Simulation summary

gas-phase reaction Al(CH3)3 + SiF(OSiH3)3 → Al(CH3)2F + Si(CH3)(OSiH3)3, second reactant: a molecular model of a fluoride; surface modeled: silica by transition-state theory with Eckart tunneling on PBE0-D3(BJ)//ωB97X-D3(BJ) (remark: not checked against measurements) => log10 of the high-pressure-limit rate constant (cm³ molecule⁻¹ s⁻¹) at 100 °C -22.5, log10 of the high-pressure-limit rate constant (cm³ molecule⁻¹ s⁻¹) at 200 °C -21.1, log10 of the high-pressure-limit rate constant (cm³ molecule⁻¹ s⁻¹) at 300 °C -20.1, log10 of the high-pressure-limit rate constant (cm³ molecule⁻¹ s⁻¹) at 400 °C -19.4